DFT results

MGGAC predicts that HfTi2PdNi3P4 (Pm) (+1% biaxial strain in the (001) plane) has a DOS within ~0.4 eV of E_F of 0.333 states/eV per atom.